Gd2Co2Si3Ge3 (C2)
functional: DFT (r2SCAN)
enthalpy of mixing ΔH_mix from the I4mm end members GdCoSi3 and GdCoGe3: 24.34 meV per atom
Poisson's ratio νH in the Hill approximation: 0.264
longitudinal sound velocity vl (polycrystalline): 5.288 km s⁻¹
polycrystalline transverse sound velocity: 2.995 km s⁻¹
Debye temperature (elastic): 388.5 K